Simulation summary

DFT-HSE06 run on hafnium oxide (Pca2_1), C_O–Zr_Hf complex, charge +1, spin 1/2, on the O site with 4 Hf at a mean 2.18 Å, about C1 symmetry, nucleus: Hf with 6 O at 2.05 to 2.24 Å and 1 C at 2.36 Å, 2.36 Å from the atom with the most spin (remark: the electron may be partly the host's own; the isotropic part lacks core polarization) finished: principal ¹⁷⁷Hf hyperfine value (smallest in size) = 70.4 MHz, principal ¹⁷⁷Hf hyperfine value (middle in size) = 71.8 MHz, principal ¹⁷⁷Hf hyperfine value (largest in size) = 95.1 MHz